When a neutral vacancy on the iodine sublattice (3-fold site) in EuI2 (europium(II) iodide) [Pbca] (simulation box of 24 atoms) is calculated with DFT (PBEsol), the net spin magnetic moment per cell is 57 μB and the largest local magnetic moment (spin contribution) is 7.014 μB.
We ran DFT (r2SCAN) on ordered Li2MnBr3.5Cl0.5 [P1] (near pair) and found that its net spin magnetic moment per cell is 20 μB, its largest local magnetic moment (spin contribution) is 4.608 μB and its pair binding energy (negative = bound) is 0.004 eV.